DFT results

Q: What does PBE+U give for monoclinic Eu2Rh3Ag7 intermetallic (#10)?
A: The lattice constant a is 5.667 Å, the lattice constant b is 4.571 Å, the lattice constant c is 9.521 Å and the β of the conventional cell is 91.90 °.

Task: estimate the WC result for TiAl2 (I4/mmm).
Answer: density of states within about 0.2 eV of the Fermi level 0.514 states/eV per atom and mean Fermi velocity 4.457 10⁵ m/s

Q: What does r2SCAN give for tetragonal Zr3SiO8 (#123)?
A: The energy of formation is -3.06 eV per atom.

Q: What does HSE06@PBE give for PbSnAs2 (R3m) (remark: doubtful: the step to a band edge, which was taken from another method's bands, may not hold here)?
A: The calculated band gap is 0.64 eV.

Task: estimate the PBE result for Cd2Sb2O7 (Fd-3m) (-1% biaxial strain in the (001) plane).
Answer: density 6.847 g/cm³, mean distance to the nearest neighbour 2.064 Å, shortest distance from O to its first shell of neighbours 1.987 Å, longest distance from O to its first shell of neighbours 2.253 Å and strain normal to the (001) plane 0.791 %

Task: estimate the MACE-MPA-0 (machine-learned potential) result for tetragonal Cu3Br2I (#139).
Answer: volume 21.3 Å³ per atom

Task: estimate the HSE06@PBE result for Cd2SiO4 (I4/mmm).
Answer: calculated smallest direct gap 3.269 eV

Task: estimate the PBEsol result for tetragonal tungsten chromium oxide W2CrO9 (#123).
Answer: volume 13.2 Å³ per atom

Q: What does WC give for rhombohedral LaFeO3 (R-3c) (no spin)?
A: The density of states within about 0.2 eV of the Fermi level is 1.220 states/eV per atom.

Task: estimate the PET-OMat-S (machine-learned potential) result for trigonal Nb4V2C3N3 (#156).
Answer: energy of formation -0.71 eV per atom

Q: What does HSE06 give for a free-standing 2D crystal of titanium(IV) selenide (remark: doubtful: this k-mesh is coarse for a metal)?
A: The work function is 5.12 eV.

Q: What does revPBE give for BaSrZr2O6 (Imm2) (-3% biaxial strain in the (010) plane, other dimensions held) (remark: doubtful)?
A: The hole mass (harmonic mean over directions) is 2.442 m_e.

Q: What does PBE give for BC8 elemental tin (+2% uniaxial deformation along [001])?
A: The calculated band gap is 0.00 eV.
In experiments on unstrained Sn (α), the band gap is 0.0 eV (300 K, direct).

Q: What does PBEsol+D3 give for tetragonal rutile tin(IV) oxide?
A: The energy relative to the P6422 structure is -582.9 meV/atom.

Task: estimate the r2SCAN result for monoclinic H4MnO2Br2 (#12) (+1% uniaxial deformation along [010]) (remark: not the ground state).
Answer: net moment 0.56 μB per atom

Q: What does PBEsol give for Hf2TiGeO8 (P2) (-1.5% uniaxial strain along [001])?
A: The volume is 12.4 Å³ per atom.